First-principles data

- ordered CdTe$_{0.75}$Se$_{0.25}$ (P$\bar{4}$3m, cubic): DFT-PBE hole mass (harmonic mean over directions) 0.122 m_e
- WSSe (P$\bar{3}$m1, trigonal), 2D sheet, 2L: PBE+D3(BJ) hole mass (harmonic mean over directions) 0.730 m_e
- Mg3Zn2O5 (C2/m): DFT (LDA) (remark: doubtful) hole mass (harmonic mean over directions) 0.972 m_e
- InGa4As5 (I-4): DFT-PBEsol (remark: doubtful: the gap is so narrow that the bands may be inverted) hole mass (harmonic mean over directions) 0.038 m_e
- NaBiTi2O6 (R3): mBJ hole mass (harmonic mean over directions) 2.715 m_e
- MoSeTe (P6$_{3}$mc, hexagonal): DFT (LDA) hole mass (harmonic mean over directions) 1.102 m_e
- Sc$_{3}$AlIn$_{2}$N$_{6}$ (C2/m, monoclinic): optB88-vdW (remark: doubtful) hole mass (harmonic mean over directions) 0.692 m_e
- CaCdF4 (Pmmn): PBEsol+D3 (remark: doubtful) hole mass (harmonic mean over directions) 2.829 m_e
- BN (P-6m2), sheet, 4 layers: GLLB-SC hole mass (harmonic mean over directions) 1.254 m_e
- ScInGa2O6 (P-3m1): DFT-PBEsol hole mass (harmonic mean over directions) 2.280 m_e, shear modulus (Hill average) 80.86 GPa, Young's modulus (Hill average) 212.9 GPa, elastic constant C11 293.9 GPa, elastic constant C12 154.8 GPa
- WTeS (C2/m), sheet, 1 layer: vdW-DF2 hole mass (harmonic mean over directions) 2.468 m_e
- Al4GaInSc2O12 (P1): DFT-PBEsol (remark: doubtful) hole mass (harmonic mean over directions) 5.234 m_e
- Mo2S3Se (P21/m): GLLB-SC hole mass (harmonic mean over directions) 0.856 m_e
- ScBN$_{2}$ (Pmc2$_{1}$, orthorhombic): DFT-r2SCAN hole mass (harmonic mean over directions) 0.744 m_e, highest zone-centre vibration of the computed cell 1064 cm⁻¹
- Sc2Au2SnGe (P-4m2): DFT-r2SCAN (remark: doubtful: the gap is so narrow that the bands may be inverted) hole mass (harmonic mean over directions) 0.264 m_e
- PbGe3STe3 (Pm): LDA (VWN) hole mass (harmonic mean over directions) 0.847 m_e